Task: estimate the ωB97X-D3(BJ) result for the vapour-phase ligand metathesis Pt(CH3)2(1,5-C8H12) + SiCl4 → Pt(CH3)Cl(1,5-C8H12) + SiCl3CH3 (cod: 1,5-cyclooctadiene).
Answer: Pt-Cl distance (new bond, first product) 2.31 Å, Mayer bond order of the new Pt-Cl bond in the first product 0.78, Hirshfeld charge of Pt in the first product 0.39 e, r(Si–C) for the bond formed in the second product 1.84 Å, Mayer bond order between the newly bonded Si and C atoms in the second product 1.18 and net charge on Si in the second product from Hirshfeld population analysis 0.36 e